When tetragonal Sc2RuPd (space group P4/mmm, no. 123) is calculated with PET-OMat-S (machine-learned potential), the atomic volume is 17.3 Å³ per atom. We ran r2SCAN+rVV10 on Mn2F3I (space group Cm) (remark: not the ground state) and found that its electron band mass is 0.44 m_e. We ran HSE06 on tetragonal Sc3SiO (space group P4/mbm, no. 127) and found that its atomic volume is 16.0 Å³ per atom. When trigonal LiSnGaF6 (space group P312, no. 149) is calculated with PBEsol, the lowest zone-centre optic mode frequency (negative when imaginary) is 87.35 cm^-1, the orientationally averaged electronic relative permittivity ε_r,∞ is 2.827, the directionally averaged long-wavelength refractive index is 1.681 and the optical anisotropy Δn (n_e − n_o) is 0.032. We ran PET-MAD-S 1.6+D3(BJ) (machine-learned potential) on InGaSSe (space group P63mc) (remark: without LO-TO splitting) and found that its highest phonon wavenumber at q = 0 (without LO–TO splitting) is 311 cm^-1. When tetragonal Cs5AuO2Se (space group P4/mmm, no. 123) is calculated with r2SCAN, the lowest zone-centre optic mode frequency (negative when imaginary) is 26.77 cm^-1. When rhombohedral BaAgAl2 (space group R-3m, no. 166) is calculated with PET-OMat-S (machine-learned potential), the enthalpy of formation is -0.21 eV atom⁻¹. We ran LDA on cubic Ti3Si (space group Pm-3m, no. 221) and found that its enthalpy of formation is -0.50 eV atom⁻¹. When tetragonal AlB3N4 (space group P-4m2, no. 115) (ε = +3% along [110], all other strain components zero) is calculated with G0W0+BSE, the BSE refractive index at 589 nm is 2.160. We ran mBEEF on rhombohedral ScAl2Ga2N5 (space group R3m, no. 160) and found that its theoretical band-gap energy is 3.03 eV. We ran PBEsol on CuAlSnS4 (space group I-4) and found that its enthalpy of formation is -0.63 eV atom⁻¹. When MgAg2SiSe4 (space group I-42m) (-3% uniaxial strain along [001]) is calculated with N12-SX, the theoretical smallest direct gap is 1.897 eV, the E_strained − E_unstrained is 2.460 meV atom⁻¹ and the longitudinal stress in uniaxial tension (+) or compression (−) is -0.992 GPa. When RbTl2CO3F (space group P21/m) is calculated with PBEsol, the electron band mass is 0.94 m_e. We ran HISS on cubic Co2FeAl (space group Fm-3m, no. 225) ((001) plane strained biaxially by -3%, remaining dimensions unchanged) (remark: without LO-TO splitting) and found that its highest phonon wavenumber at q = 0 (without LO–TO splitting) is 383 cm^-1. We ran LAK on tetragonal CaLuS2 (space group P4/mmm, no. 123) and found that its DOS near E_F (about ±0.2 eV) is 0.259 states/eV per atom and its mean Fermi velocity ⟨v_F⟩ is 8.567 10⁵ m/s. When hexagonal YZnGa (space group P6_3mc, no. 186) is calculated with HSE12, the DOS near E_F (about ±0.2 eV) is 0.097 states/eV per atom, the Voigt–Reuss–Hill shear modulus is 66.59 GPa, the Hill-averaged Young's modulus is 155.6 GPa, the C11 is 169.8 GPa, the C12 is 44.19 GPa and the C13 is 38.32 GPa. We ran PBEsol on rhombohedral CdZn4SeTe4 (space group R3m, no. 160) ((10-10) plane strained biaxially by +2.4%, remaining dimensions unchanged) (remark: without LO-TO splitting) and found that its highest phonon wavenumber at q = 0 (without LO–TO splitting) is 205 cm^-1. When NbPO5 (space group P4/nmm) (+1.6% biaxial strain in the (100) plane) is calculated with PBEsol (remark: without LO-TO splitting), the highest phonon wavenumber at q = 0 (without LO–TO splitting) is 1136 cm^-1. When In4GaAs3Sb2 (space group R3m) (+1.5% biaxial strain in the (11-20) plane) is calculated with SOGGA, the E_strained − E_unstrained is 3.593 meV atom⁻¹ and the mean in-plane stress σ_∥ (positive = tensile) is 1.326 GPa. We ran HSE06 on ZnAsP (space group C2) and found that its theoretical band-gap energy is 1.25 eV. We ran HSE06 on tetragonal V3Rh2Pt (space group P4/mmm, no. 123) and found that its enthalpy of formation is -0.53 eV atom⁻¹. We ran r2SCAN on tetragonal HfGe5N8 (space group I-4, no. 82) and found that its ε(0) is 13.7. When trigonal SrAlZn2Si2 (space group P-3m1, no. 164) is calculated with HSE06 (remark: without LO-TO splitting), the highest phonon wavenumber at q = 0 (without LO–TO splitting) is 254 cm^-1. We ran PBEsol on Sr3BN3 (space group P4/mmm) and found that its electron band mass is 0.28 m_e.